## Li₂PNO₂ [Cmc2₁, No. 36], (010) biaxial strain, ε∥ = +3%, ε⊥ = 0
r2SCAN results
remark: doubtful
hole mass (harmonic mean over directions): 7.223 m_e

## magnesium lead oxide MgPb₃O₄ [I4mm, No. 107], +1.5% (001) biaxial strain
rev-vdW-DF2 results
remark: doubtful
hole mass (harmonic mean over directions): 3.200 m_e